With r²SCAN-D4/SMD//B3LYP-D4, we obtain for Al-N bond breaking by HF(aq) plus H3O⁺(aq) in AlN modeled as an AlF2(H2O)-NHAl(OH)2(H2O) cluster (3 further explicit waters, etchant at 1 mol/L, its parts already together, a path on which the metal first binds the new group) (remark: this method missed its lab check; the change with temperature is unreliable; the metal has fewer neighbors than in many solids, so may react far more easily than its film; the metal may hold too few waters; ωB97M-V's barriers on metals are below measured ones; forms with a further bridge, which can be much lower, were left out) a log10 of the Eyring rate per bond in s⁻¹ (80 °C, 1 mol/L of preassociated etchant) of 5.1.

Calculations on the band of the C-C stretch of CH2 bonded to C and Si (mixed with the C-C stretch of CH3 bonded to C; rock of CH3 bonded to C; the lower in wavenumber of 2 such; one mode per cell) at the reacting site after the step Si-H* + Si(nPr)Cl3 → Si-Si(nPr)Cl2* + HCl on Si(100)-(2×1) with the dangling bond of each dimer atom saturated by H (1.2 nm² cell) with DFT-PBEsol (remark: not checked against measurements; the product may have lower forms; rough, from few k-points) yield an infrared intensity (per cell, summed over both in-plane directions) of 0.4 km/mol.

Calculations on SiH3Cl* dissociation to SiH2Cl* + H* on the (10-12) face of Si-terminated NbSi2 carrying 7.8 CH3 per nm² (1.53 nm² cell) with harmonic transition-state theory on RPBE//rev-vdW-DF2 (remark: the surface itself rearranges; the layer rearranges into a higher form than its reference, and a lower one may exist; may include a further rebuilding of the surface; the reactant is unbound in this method, so this means little) yield a log10 of the forward rate constant in s⁻¹ (200 °C) of 13.0, a log10 of the forward rate constant in s⁻¹ (300 °C) of 13.1 and a log10 of the forward rate constant in s⁻¹ (400 °C) of 13.1.

With LC-ωPBE-D3(BJ)/SMD//B3LYP-D4, we obtain for Ge-Si bond breaking by HF(aq) plus H3O⁺(aq) in SiGe modeled as a Ge(SiH3)3-SiH3 cluster (3 further explicit waters, etchant at 1 mol/L, its parts already together, direct path with no adduct) (remark: this method missed its lab check; a lower path may exist; ωB97M-V's barriers for Ge and SiGe are far above those from measured etch rates) a Gibbs energy barrier at 25 °C (largest rise from the reactants or any minimum reached first) of 205.0 kJ/mol and a log10 of the Eyring rate per bond in s⁻¹ (25 °C, 1 mol/L of preassociated etchant) of -23.1.

With RPBE//rev-vdW-DF2, we obtain for the elementary step WO(OH)Cl2* + H* → WOCl2* + H2O* on W(110) (remark: this method puts whole depositions too far uphill) a reaction energy (each species adsorbed separately) of 1.07 eV.

Calculations on the reactant complex of the gas-phase abstraction Rh(C2H4)2(acac) + O → Rh(CH3C(O)CHC(CH2)O)(C2H4)2 + OH (triplet; acac: acetylacetonate) with ωB97M-V//ωB97X-D3(BJ) (remark: not checked against measurements) yield an enthalpy at 298 K relative to the separated reactants of -101.7 kJ/mol.

With DFT-HSE06, we obtain for a V_O + NH complex near the a-ZrO2/a-Al2O3 interface (0.1 Å into the amorphous Al2O3 from interface 1) (remark: one site in one model; shallow levels aren't counted) a stable charge with the Fermi level at the VBM of amorphous ZrO2 of 2 e and a stable charge with the Fermi level at the CBM of amorphous ZrO2 of 0.00 e.

Calculations on the point defect Ca_Mg in tetragonal MgZnSe2 (P-4m2, #115) (an ordered alloy) with DD-RSH-CAM yield a distance from the Ca atom to its nearest neighbour, Se (charge +2) of 2.76 Å, a displacement of the Ca atom from the lattice site (charge +2) of 1.92 Å, a distance from the Ca atom to its nearest neighbour, Se (charge 0) of 2.72 Å and a displacement of the Ca atom from the lattice site (charge 0) of 0.01 Å.